DFT results

When interstitial Fe in beta-Si3N4 (space group P63/m) (net spin 2 μB at charge 0 and 3 μB at charge -1, in a metastable form at charge 0) is calculated with DD-r2SCAN + one-dimensional multiphonon theory with HSE06 coupling (remark: a lower electronic state was found; from an extrapolated curve; other routes probably dominate; depends on where the coupling is taken; such values missed their lab check badly, and real capture can be far faster), the σ_p (direct multiphonon, 300 K, q = -1) is 1.6e-22 cm².
We ran DD-r2SCAN + one-dimensional multiphonon theory with HSE06 coupling on a substitutional Na impurity at the Ga site in hexagonal gallium nitride (spin state with total moment 2 μB for defect charge 0 and 1 μB for defect charge -1) (remark: from an extrapolated curve; other routes probably dominate; depends on where the coupling is taken; such values missed their lab check badly, and real capture can be far faster) and found that its σ_p (direct multiphonon, 300 K, q = -1) is 3.9e-16 cm².
We ran r2SCAN + one-dimensional multiphonon theory with HSE06 coupling on a substitutional S impurity at the Si site in 4H-silicon carbide (space group P63mc) (k configuration on the Si sublattice, M(q = +2) = 0 μ_B, M(q = +1) = 1 μ_B) (remark: the same atoms are lower as another defect; the carrier changes its orbital on the way; from an extrapolated curve; such values missed their lab check badly, and real capture can be far faster) and found that its direct MPE electron capture cross section at 300 K (initial charge +2) is 7.8e-14 cm².
When a substitutional Cd impurity at the Hf site in m-hafnium oxide (spin state with total moment 2 μB for defect charge +2 and 1 μB for defect charge +1) is calculated with HSE06 + one-dimensional multiphonon theory (remark: the same atoms are lower as another defect; the carrier changes its orbital on the way; the host also self-traps holes; from an extrapolated curve; such values missed their lab check badly, and real capture can be far faster), the σ_p (direct multiphonon, 300 K, q = +1) is 8.3e-20 cm², the σ_p (direct multiphonon, 150 K, q = +1) is 5.2e-22 cm², the σ_p (direct multiphonon, 450 K, q = +1) is 8.4e-19 cm², the hole capture coefficient C_p at 300 K by direct multiphonon capture, initial charge state +1 is 5.5e-13 cm³/s and the activation energy of the hole capture cross section near 300 K for charge state +1 is 0.17 eV.
We ran r2SCAN + one-dimensional multiphonon theory with HSE06 coupling on a substitutional C impurity at the O site in monoclinic gallium oxide (O site surrounded by 3 Ga atoms averaging 1.87 Å away, m_tot(q = +1) = 1 μB, m_tot(q = 0) = 0 μB) (remark: one charge is never the lowest (negative U); other routes probably dominate; such values missed their lab check badly, and real capture can be far faster) and found that its direct MPE electron capture cross section at 300 K (initial charge +1) is 1.4e-16 cm².
We ran HISS + one-dimensional multiphonon theory with HSE06 coupling on a Zn monovacancy in InGaZnO4 (IGZO) (space group P2/m) (cation-ordered cell, M = 1 μB at charge +1, M = 0 μB at charge 0) (remark: one charge is never the lowest (negative U); from an extrapolated curve; such values missed their lab check badly, and real capture can be far faster) and found that its σ_p (direct multiphonon, 300 K, q = 0) is 1.1e-14 cm².
We ran DD-r2SCAN + one-dimensional multiphonon theory with HSE06 coupling on the complex formed by a substitutional Se atom and a substitutional Se atom in diamond cubic silicon (space group Fd-3m) (spin state with total moment 1 μB for defect charge +1 and 0 μB for defect charge 0) (remark: from an extrapolated curve; other routes probably dominate; such values missed their lab check badly, and real capture can be far faster) and found that its direct MPE electron capture cross section at 300 K (initial charge +1) is 8.9e-18 cm².
We ran HISS + one-dimensional multiphonon theory with HSE06 coupling on a substitutional Ir impurity at the Al site in α-alumina (space group R-3c) (spin state with total moment 1 μB for defect charge -3 and 0 μB for defect charge -4) (remark: one charge is never the lowest (negative U); an unsure charge correction; one vibration describes it poorly; the repulsion is overstated; such values missed their lab check badly, and real capture can be far faster) and found that its direct MPE electron capture cross section at 300 K (initial charge -3) is 5.4e-19 cm².